First-principles data

formula	symmetry	method	remark	mean electron mass [m_e]
trigonal Al$_{4}$As$_{5}$In$_{2}$P	P3m1	HSE06	doubtful	0.13
CdHgZn2S4	Ama2	PBEsol	-	0.10